Calculated properties

Within PBE0-D3(BJ)//ωB97X-D3(BJ), the gas-phase dissociative ionization e⁻ + CoCp(chd) → CoCp + chd⁺ + 2 e⁻ (chd: 1,3-cyclohexadiene) (remark: not checked against measurements) is found to have a thermodynamic threshold (T = 0 K) of 10.18 eV.